DFT results

MgAl₂, (0001)-oriented film, ~7 Å thick ({111} of the parent cubic lattice), outermost Al replaced by In | LDA+SOC | electronic DOS in a window of about ±0.2 eV centered on the Fermi energy: 0.497 states/eV per atom
ordered Nb₀.₅Ta₀.₅C (P4/mmm, No. 123), (110) slab, 6.7 Å thick | DFT-PBEsol | electronic DOS in a window of about ±0.2 eV centered on the Fermi energy: 0.403 states/eV per atom
TiCoCuAl (P4mm, No. 99), (110) slab, 5.9 Å thick | DFT-PBEsol | electronic DOS in a window of about ±0.2 eV centered on the Fermi energy: 0.635 states/eV per atom
RuNiAl₃ (I4mm, No. 107) | DFT-r2SCAN | electronic DOS in a window of about ±0.2 eV centered on the Fermi energy: 0.303 states/eV per atom
body-centered cubic niobium, (110) slab, 9.4 Å thick | DFT-r2SCAN | electronic DOS in a window of about ±0.2 eV centered on the Fermi energy: 1.292 states/eV per atom
PdTeSe (P3m1, No. 156), (11-20) slab, 9.8 Å thick | DFT (LDA) | electronic DOS in a window of about ±0.2 eV centered on the Fermi energy: 0.280 states/eV per atom
NbAl₁₂ (Im-3, No. 204), (001) slab, 3.8 Å thick | optB88-vdW | electronic DOS in a window of about ±0.2 eV centered on the Fermi energy: 0.677 states/eV per atom
Ni (Fm-3m), (311) surface, 14.5 Å film | DFT-PBE | electronic DOS in a window of about ±0.2 eV centered on the Fermi energy: 1.578 states/eV per atom | spin polarization ratio near the Fermi energy: -79.56 % | maximum site-projected spin moment: 0.731 Bohr magnetons
TiNbSi₄ (P2₁/m, No. 11), (010) slab, 5.4 Å thick | DFT-PBEsol | electronic DOS in a window of about ±0.2 eV centered on the Fermi energy: 0.493 states/eV per atom
WMoIn₂As₂ (C2/m, No. 12) | DFT-r2SCAN | electronic DOS in a window of about ±0.2 eV centered on the Fermi energy: 0.633 states/eV per atom
BiTaSe₄ (Cm, No. 8) | PBE+D3(BJ) | electronic DOS in a window of about ±0.2 eV centered on the Fermi energy: 0.340 states/eV per atom
TaNbRu2 (P4/mmm), (110) surface, 4.3 Å film | DFT-PBE | electronic DOS in a window of about ±0.2 eV centered on the Fermi energy: 1.178 states/eV per atom
molybdenum diboride (MoB₂), (11-20)-oriented film, roughly 11 Å in thickness, outermost Mo sites occupied by Nb | DFT-PBEsol | electronic DOS in a window of about ±0.2 eV centered on the Fermi energy: 0.438 states/eV per atom
PbSnSb2 (P-6m2), (11-20) surface, 7.7 Å film | DFT (LDA) (remark: doubtful) | electronic DOS in a window of about ±0.2 eV centered on the Fermi energy: 0.505 states/eV per atom
B27 titanium monosilicide, (100) slab, 13.1 Å thick | DFT (LDA) | electronic DOS in a window of about ±0.2 eV centered on the Fermi energy: 0.538 states/eV per atom
niobium carbide (NbC), (001)-oriented film, roughly 9 Å in thickness, outermost Nb sites occupied by Cr | DFT-PBEsol | electronic DOS in a window of about ±0.2 eV centered on the Fermi energy: 0.602 states/eV per atom | spin polarization ratio near the Fermi energy: 45.00 % | maximum site-projected spin moment: 1.853 Bohr magnetons